Computed values

Formula  Symmetry  Method  Nearest-neighbour Ag–Al distance [Å]  Nearest-neighbour Mg–Ag distance [Å]
Ag₆AlMg₈  R3̄, no. 148  r²SCAN  2.69  2.78